PW91 run on PdHfO₃ (space group R3̄, #148), uniaxial [0001] strain of +3% finished: N(E) within ~0.2 eV of E_F = 1.061 states/eV per atom
PBEsol run on KSrFe₄As₄ (space group C2/m, #12), uniaxial [001] strain of +1% finished: theoretical electronic band gap = 0.00 eV
PBEsol run on Cu₆ZnGe (space group P6̄m2, #187), uniaxial [0001] strain of +2% finished: N(E) within ~0.2 eV of E_F = 0.300 states/eV per atom, total energy per atom referenced to zero strain = 2.901 meV per atom, uniaxial stress (tension positive) = 4.124 GPa
PBE run on LuTbFe₄ (space group F4̄3m, #216) finished: net magnetic moment μ = 0.11 Bohr magnetons per atom
PBEsol run on α-tin (space group Fd3̄m, #227), uniaxial [001] strain of +0.8% finished: N(E) within ~0.2 eV of E_F = 0.067 states/eV per atom, total energy per atom referenced to zero strain = 0.233 meV per atom, uniaxial stress (tension positive) = 0.321 GPa
HSE06@PBE run on B₃P₂N, two-dimensional crystal finished: ionization energy = 4.63 eV
PW91 run on Ga₂AlP₂As (space group P3m1, #156) finished: conduction-band effective mass = 0.10 mₑ
r2SCAN+rVV10 run on Sc2Ge2S5 (space group P-3m1) finished: average volume per atom = 20.7 A^3/atom
SevenNet-0 (machine-learned potential) run on PbSrTi₂O₆ (space group P4mm, #99) finished: formation energy from the elements = -2.76 eV atom⁻¹
PBEsol run on WMo (space group Cmmm, #65), +2% biaxial (100) strain at constant perpendicular cell length finished: lowest Γ-point phonon frequency excluding acoustic modes (imaginary reported as negative) = 132.7 cm^-1
WC run on HfNbSe₄, two-dimensional crystal, uniaxial ΔL/L_0 = -0.5% along the in-plane direction orthogonal to a shortest lattice vector (remark: doubtful) finished: N(E) within ~0.2 eV of E_F = 0.433 states/eV per atom
r²SCAN run on TiSTe, two-dimensional crystal, ε_biax = +3% in plane (remark: doubtful) finished: ionization energy = 5.09 eV